crystal & symmetry & case & method & remark & top optical phonon [cm-1] \\
\hline
CsPbBr2I & P4/mmm & -1.6% uniaxial strain along [110] & GGA-PBEsol & without LO-TO splitting & 93 \\
In2Al5As5Sb2 & R3m & - & GGA-PBEsol & without LO-TO splitting & 354 \\
In2AlAs3 & I-4m2 & - & GGA-PBEsol & without LO-TO splitting & 342 \\
TaNbP2 & Pm & - & PET-OMAD-S (machine-learned potential) & without LO-TO splitting & 423 \\